[HSE06 hybrid DFT] rhombohedral bismuth ferrite (remark: with a line 73% as strong at 76 cm⁻¹): HSE06 Raman shift of the most intense line = 155 cm⁻¹
[HSE06 hybrid DFT] ScZnKTe3 (Cmcm) (remark: with a line 72% as strong at 84 cm⁻¹): HSE06 Raman shift of the most intense line = 133 cm⁻¹
[HSE06 hybrid DFT] TiCu3O4 (P2/m) (remark: with a line 70% as strong at 421 cm⁻¹): HSE06 Raman shift of the most intense line = 802 cm⁻¹
[HSE06+D3] PbAgI3 (Cmc2_1) (remark: with a line 71% as strong at 52 cm⁻¹): HSE06 Raman shift of the most intense line = 130 cm⁻¹
[HSE06+D3] GaInS3 (Cmc2_1) (remark: with a line 97% as strong at 332 cm⁻¹): HSE06 Raman shift of the most intense line = 112 cm⁻¹
[HSE06 hybrid DFT] V2Hg3O8 (Cmce) (remark: with a line 83% as strong at 931 cm⁻¹): HSE06 Raman shift of the most intense line = 356 cm⁻¹
[HSE06 hybrid DFT] BiCdSrH (P4/nmm) (remark: with a line 65% as strong at 748 cm⁻¹): HSE06 Raman shift of the most intense line = 96 cm⁻¹
[HSE06+D3] Na2NiO2 (Cmc21) (remark: with a line 89% as strong at 516 cm⁻¹): HSE06 Raman shift of the most intense line = 154 cm⁻¹